Computed values

crystal & space group & functional & result \\
\hline
YFe$_4$Zn & F$\bar{4}$3m, no. 216 & r²SCAN & mean Bader charge (Y) 1.52 e; mean Bader charge (Fe) -0.34 e; mean Bader charge (Zn) -0.16 e \\
Ca2NiSn2 & C2/m & r²SCAN & electrons per atom (filled shells, Ni 3d) 9.0; band centre from the Fermi level (filled shells, Ni 3d) -1.55 eV; electrons per atom (filled shells, Sn 5s) 1.6; band centre from the Fermi level (filled shells, Sn 5s) -7.31 eV; electrons per atom (filled shells, Sn 5p) 3.6; band centre from the Fermi level (filled shells, Sn 5p) -2.12 eV \\
Rb3Ti2Br9 & Cmc21 & r2SCAN+U+rVV10 shifted to the HSE06 gap & refractive index at 589 nm (along a) 1.98; refractive index at 589 nm (along b) 1.95; refractive index at 589 nm (along c) 1.99 \\
TlCrRuO6 & P312 & r2SCAN shifted to the HSE06 gap & refractive index at long wavelengths 2.96; electronic permittivity 8.79; refractive index at 589 nm 4.33; birefringence at long wavelengths 0.415; birefringence at 589 nm 0.716; onset of direct absorption at 1 per μm 1.97 eV \\